First-principles data

Q: What does DFT-HSE06 give for LaRe2Si2 (lanthanum rhenium silicide) in Imma, #74 (r²SCAN geometry, a < b < c setting)?
A: The ballistic conductance per area (across the (001) plane) is 0.0839 ×10¹⁵ S/m², the ballistic conductance per area (across the (100) plane) is 0.297 ×10¹⁵ S/m², the ballistic conductance per area (across the (010) plane) is 0.239 ×10¹⁵ S/m², the ballistic conductance per area (across the (110) plane) is 0.271 ×10¹⁵ S/m², the ballistic conductance per area (across the (101) plane) is 0.293 ×10¹⁵ S/m² and the ballistic conductance per area (across the (011) plane) is 0.234 ×10¹⁵ S/m².

Task: estimate the rev-vdW-DF2//r2SCAN+rVV10 result for the reaction [C3H7O]* + Mo(CO)6 → [C3H7O]Mo(CO)5* + CO at a full inhibitor layer of isopropanol (bound by iPrOH → C3H7O* + ½ H2; 4.0 per nm²) on pristine W(110) (A = 1.48 nm² per cell) (remark: not checked against measurements).
Answer: reaction energy (from the separated reactants to the separated products) 0.50 eV

Task: estimate the DFT-r2SCAN result for an O atom (neighbours Ga at 1.84 Å (which has 3 O), Ga at 1.86 Å (4 O), Zn at 2.03 Å (4 O); 2.85 Å from the defect) at an O vacancy (charge +1; the missing O was bonded to 2 Ga and 2 Zn; nearest metals Ga at 1.8 Å, Ga at 1.9 Å, Zn at 2.5 Å, Zn at 2.7 Å and Zn at 3.3 Å) in amorphous In-Ga-Zn-O (In:Ga:Zn = 1:1:4) (remark: not checked against measurements; a learned potential made the glass; it may ionize in a larger cell; this form is never the stable one in HSE06).
Answer: isotropic ¹⁷O hyperfine coupling -52.5 MHz, principal ¹⁷O hyperfine value (smallest in size) -44.8 MHz, principal ¹⁷O hyperfine value (middle in size) -45.1 MHz and principal ¹⁷O hyperfine value (largest in size) -67.8 MHz

Task: estimate the r2SCAN on HSE06 geometries result for B on C's site next to a vacancy of C in C in Fd-3m (charge 0, spin 1/2, about Cs symmetry, nucleus: C with 3 C at 1.50 to 1.51 Å, 2.67 Å from the atom with the most spin) (remark: may be spin-contaminated).
Answer: net spin on the atom (in its Voronoi cell) -0.203 electrons

Q: What does optB88-vdW//rev-vdW-DF2 give for the surface reaction cyclo[CH(O)CH2CH2CHCHCH](ads) → chd(ads) + O(ads) on Ru(0001) (chd: 1,3-cyclohexadiene) (remark: the same calculation in rev-vdW-DF2 missed its lab check)?
A: The activation barrier from the adsorbed reactant is 0.59 eV.

Q: What does ωB97X-D3(BJ) give for the product complex of the gas-phase reaction Hf(CH3)2Cp2 + SiCl(OSiH3)3 → Hf(CH3)Cp2Cl + Si(CH3)(OSiH3)3 (singlet; second reactant: a molecular model of a chloride; surface modeled: silica)?
A: The entropy at 298 K and 1 bar relative to the separated reactants is -217.8 J/(mol K) and the total Hirshfeld charge on the first reactant's atoms is 0.22 e.

Task: estimate the CCSD(T)//ωB97X-D3(BJ) result for the insertion reaction SiH3N(CH3)2 + SiF2 → CH3N(CH3)SiH2SiHF2 in the gas phase (remark: the same calculation in ωB97M-V missed its lab check on activation energies).
Answer: activation enthalpy at 298 K (from separated reactants, singlet path) 70.0 kJ/mol

Q: What does DFT-HSE06 give for diffusion of the Zr_Hf-V_Hf complex in monoclinic HfO2 (path: the lowest for long-range travel along one line, charge -4) (remark: a rival form or path lies close; not checked against measurements)?
A: The lowest principal value of the saddle's elastic dipole less the ground state's orientation average (positive if it expands the crystal) is -15.1 eV, the middle principal value of the saddle's elastic dipole less the ground state's orientation average (positive if it expands the crystal) is 2.5 eV and the highest principal value of the saddle's elastic dipole less the ground state's orientation average (positive if it expands the crystal) is 8.1 eV.

Q: What does rev-vdW-DF2 give for Co(iPr-amd) adsorbed on Si-terminated CoSi2(111) (iPr-amd: N,N'-diisopropylacetamidinate) (remark: this method missed its lab check)?
A: The formation energy (against Co(s), CH4(g), NH3(g) and H2(g)) is 4.68 eV.

Task: estimate the DFT-r2SCAN result for a Br substitutional on O in cubic In2O3 (charge +3, atom: Br with 1 O at 1.82 Å and 3 In at 2.57 to 2.85 Å, part of the defect).
Answer: Bader charge of Br (ground state) 0.17 e

Task: estimate the HISS + transition-state theory with r2SCAN prefactors result for a single H atom trapped in an O vacancy in low-density amorphous InGaZnO4 (5.53 g cm⁻³) (averaged over sites) (remark: a learned potential made the glass; not checked against measurements).
Answer: log10 of the lowest-barrier hop's rate per second (charge +1, from H on metal to a hydroxyl, at 100 °C) -4.3, log10 of the lowest-barrier hop's rate per second (charge +1, from H on metal to a hydroxyl, at 250 °C) 0.7 and log10 of the lowest-barrier hop's rate per second (charge +1, from H on metal to a hydroxyl, at 400 °C) 3.5

Q: What does transition-state theory on rev-vdW-DF2//r2SCAN+rVV10 give for bis(2,4-dimethylpentadienyl)ruthenium adsorbed on a full inhibitor layer of bis(dimethylamino)dimethylsilane (bound by SiMe2(NMe2)2 + H* → SiC4H12N* + C2H7N; 2.1 per nm²) on a-SiO2 with a surface OH coverage of 4.1 per nm² (A = 1.45 nm² per cell) (remark: not checked against measurements; one patch of a glass that a learned potential made; the slab has a lower form; with estimated vibrations)?
A: The Arrhenius activation energy of molecular desorption (250 °C) is 0.71 eV, the log10 of the rate constant of molecular desorption in s⁻¹ (150 °C) is 10.5 and the log10 of the rate constant of molecular desorption in s⁻¹ (250 °C) is 12.1.

Task: estimate the ωB97M-V//r2SCAN+rVV10 result for the ligand transfer F* + Si(CH3)4 → CH3* + SiF(CH3)3, which hands CH3 to a top Zr atom (originally bonded to 5 F and 3 O) on fluorinated m-ZrO2(-111) with 18.0 F/nm² (surface area of 1.33 nm² per cell) (remark: r2SCAN+rVV10 missed its lab check on barriers; a higher saddle may lie on the way; a lower path may exist; other bonds change too; the product has a lower form; the starting site has a lower form; the surface is metastable, as it has a lower form).
Answer: overall barrier (largest rise from any state to a later one, desorption included) 1.78 eV

Task: estimate the DD-RSH-CAM result for a Sb substitutional on Li in LiNbO3-type LiTaO3.
Answer: transition level above valence band (+4/+2) 4.16 eV and transition level below conduction band (+4/+2) 2.46 eV

Task: estimate the r2SCAN+rVV10 result for TiCl4 adsorbed on a free monolayer of MoSe2 (coverage 0.66 per nm², intact).
Answer: deformation energy of the surface 0.00 eV, deformation energy of the adsorbate 0.00 eV, interaction energy of the deformed adsorbate and surface -0.42 eV, nonlocal dispersion term of the adsorption energy -0.32 eV, zero-point energy change on adsorption 0.01 eV and highest harmonic wavenumber of the adsorbate 499 cm-1

Q: What does CCSD(T)//PBE0-D3(BJ) give for the gas-phase reaction WMe6 + NH3 → WMe5(NH2) + CH4 (remark: not checked against measurements; the barrier from the reactants' complex may be much higher)?
A: The activation enthalpy at 298 K (one step, from separated reactants) is 59.6 kJ/mol.

Task: estimate the DFT-r2SCAN result for a Ga atom (neighbours O at 1.83, 1.86, 1.87 and 1.90 Å; nearest metal Ga at 2.97 Å; 4.62 Å from the defect) at an O vacancy holding one H (charge 0; as H on metal; the missing O was bonded to 3 Ga; nearest metals Ga at 1.7 Å, Ga at 1.8 Å, Ga at 2.0 Å, Ga at 3.2 Å and Ga at 3.5 Å) in a-Ga-Zn-O (cation ratio Ga:Zn = 5:1) (remark: not checked against measurements; a learned potential made the glass; this method's Ga and In couplings were 30 to 70% too small in two measured radicals; the isotropic part lacks core polarization; this form is never the stable one in HSE06).
Answer: isotropic ⁶⁹Ga hyperfine coupling 132 MHz, principal ⁶⁹Ga hyperfine value (smallest in size) 128 MHz, principal ⁶⁹Ga hyperfine value (middle in size) 129 MHz and principal ⁶⁹Ga hyperfine value (largest in size) 140 MHz

Q: What does DFT-r2SCAN give for polar orthorhombic (Pca21) Hf0.5Zr0.5O2 with Ca on 3.12% of the cation sites and compensating vacancies on 1.56% of the O sites ((001) film, -3% biaxial strain, Zr16Hf15CaO63 SQS cell, single domain, axis 1 = long axis, axis 3 ∥ P (fluorite reference)) (remark: not checked against measurements)?
A: The elastic constant C44 is 92 GPa, the elastic constant C55 is 96 GPa and the elastic constant C66 is 141 GPa.

Task: estimate the vdW-DF2 result for HfCp(NMe2)3 adsorbed on bare TiN(100) (adsorbed as the whole molecule, 0.86 per square nanometre).
Answer: shortest bond from adsorbate Hf to surface N 2.29 Å

Q: What does DFT-r2SCAN give for polar orthorhombic (Pca2_1) HfO2, La on 6.25% of cation sites, Y on 6.25% of cation sites, compensating O vacancies on 3.12% of O sites (cell and ions relaxed to zero stress, single Hf28La2Y2O62 SQS cell) (remark: not checked against measurements)?
A: The lattice constant a is 5.257 Å, the lattice constant b is 5.098 Å and the lattice constant c is 5.143 Å.

Task: estimate the r2SCAN-D4//ωB97X-D3(BJ) result for the vapor-phase elimination of atomic F from PFCl2 to give PCl2 (remark: not checked against measurements).
Answer: bond dissociation energy at 0 K 4.91 eV

Task: estimate the unimolecular rate theory on PBE0-D3(BJ) result for gaseous SiBr(CH3)3 (N2 bath gas at 100 Pa, reactant at 10 Pa) (remark: the same calculation in ωB97M-V missed its lab check on main-group rates; faster routes may be missing).
Answer: log10 of the total one-step unimolecular decomposition rate in s⁻¹ (100 °C) -28.2, log10 of the total one-step unimolecular decomposition rate in s⁻¹ (200 °C) -18.5, log10 of the total one-step unimolecular decomposition rate in s⁻¹ (300 °C) -12.6, log10 of the total one-step unimolecular decomposition rate in s⁻¹ (400 °C) -8.7 and temperature at which the total one-step unimolecular decomposition rate reaches 0.01 s⁻¹ 650 °C

Q: What does ωB97M-V//ωB97X-D3(BJ) give for the gas-phase dissociation SeEtCl⁺ → SeEt + Cl⁺ (remark: not checked against measurements)?
A: The dissociation energy at 0 K is 7.03 eV.

Q: What does harmonic transition-state theory on optB88-vdW//rev-vdW-DF2 give for the surface reaction IrF6_ads → IrF5_ads + F_ads on Ir(111) with 11.6 × 10¹⁴ cm⁻² of preadsorbed Al (in-plane cell area 1.03 nm²) (remark: the same calculation in rev-vdW-DF2 missed its lab check on clean surfaces' barriers; the surface itself rearranges; the search may have missed a lower arrangement of the layer; no saddle was found on the path; may be too fast, as any rise to the separated fragments isn't counted; further bonds break past the saddle)?
A: The log10 of the reaction probability per collision from the gas (300 °C) is 0.0.